First-principles data

## Ti3HfNb2GeSi2 [Amm2]
HSE06 hybrid DFT results
computed band gap: 0.00 eV

## RbKHgSb (rubidium potassium mercury antimonide) [F-43m]
WC results
remark: doubtful: it includes the strain energy of another functional's geometry
E − E(P-6m2): 0.87 meV per atom